formula & symmetry & system & theory & remark & mean Fermi velocity [×10⁵ m/s] \\
\hline
LaIrGe & I41md & r2SCAN structure & HSE06 & - & 4.78 \\
BaZnGe & P6_3/mmc & r2SCAN structure & r²SCAN + SOC & - & 4.90 \\
K6ZnBi5 & Pmmn & r2SCAN structure, axes a < c < b & r²SCAN + SOC & without dispersion, so weakly bound layers or chains may lie too far apart; its Fermi surface is small, so slight doping could change this greatly & 3.18 \\
Y3Ir & Pnma & r2SCAN structure, axes c < a < b & LAK & - & 2.04 \\
KCu4Sb2 & R-3m & r2SCAN structure & r²SCAN + SOC & - & 8.21 \\
TaSn2 & Fddd & r2SCAN structure, axes a < b < c & HSE06 & - & 5.70 \\
IrTe2 & C2/m & r2SCAN structure, axes b < c < a & r2SCAN & - & 5.10 \\
YNiGe3 & Cmmm & r2SCAN structure, axes a < c < b & r2SCAN & - & 7.45 \\
C40 TaSi2 & P6222 & r2SCAN structure & HSE06 & - & 6.18 \\
Cu7Cd4As & Pnnm & r2SCAN structure, axes c < a < b & PBEsol & - & 6.23 \\
MgRh6P4 & P-6m2 & r2SCAN structure & r²SCAN + SOC & - & 3.22 \\
ordered Mg0.5Zn0.5Ag & Fm-3m & r2SCAN structure & HSE06 & - & 15.8 \\
Mg3Au & P6_3/mmc & r2SCAN structure & PBEsol & - & 9.64 \\
Heusler Ni2NbAl & - & r2SCAN structure & HSE06 & the lattice has imaginary phonons at 295 K in one or more functionals & 5.27 \\
YCuIn & P-62m & r2SCAN structure & LAK & - & 5.86 \\
Pd2In3 & P-3m1 & r2SCAN structure & PBEsol & - & 9.42 \\
Zr3Te & I-4 & r2SCAN structure & PBEsol & - & 1.56 \\
211 MAX phase Nb2AlC & - & r2SCAN structure & PBEsol & - & 5.63 \\
Ca2SnGe2 & P4/mbm & r2SCAN structure & r2SCAN & - & 6.82 \\
Ni3Sn4 & C2/m & r2SCAN structure, axes b < c < a & PBEsol & - & 6.69 \\
L10 CuAu & - & r2SCAN structure & LAK & the lattice has imaginary phonons at 295 K in one or more functionals & 12.9 \\
Y2Zn17 & R-3m & r2SCAN structure & r2SCAN & - & 7.86 \\
PdCu4 & P42/m & r2SCAN structure & r2SCAN & - & 8.21 \\
HfMoP & P-62m & r2SCAN structure & LAK & - & 3.90 \\
Chevrel-phase Mo3Te4 & - & r2SCAN structure & HSE06 & its Fermi surface is small, so slight doping could change this greatly; this method found a gap on its coarse mesh, which may be false & 2.70 \\
Ca2Pt2Cd & Immm & r2SCAN structure, axes a < b < c & r2SCAN & - & 7.66 \\
ZrPdGe & Pnma & r2SCAN structure, axes b < a < c & PBEsol & its Fermi surface is small, so slight doping could change this greatly & 3.16 \\
Nb7B6C3 & Cmmm & r2SCAN structure, axes a < c < b & LAK & - & 5.38 \\
La2Ni5C3 & P4/mbm & r2SCAN structure & LAK & - & 2.12 \\
C54 TiSi2 & Fddd & r2SCAN structure, axes a < b < c & HSE06 & - & 8.23 \\
Re3B & Cmcm & r2SCAN structure, axes a < c < b & r²SCAN + SOC & - & 4.69 \\
α-LiBi & - & r2SCAN structure & PBEsol & - & 14.4 \\